Calculated properties

At the PBEsol+SOC level, a neutral native At interstitial in LaNiO$_6$At (P312) (calculated in a cell of 27 atoms) shows a total magnetization of the cell of 0.981 Bohr magnetons, a highest spin moment of any atom of 0.240 Bohr magnetons and a maximum on-site orbital magnetic moment (absolute value) of 0.038 Bohr magnetons.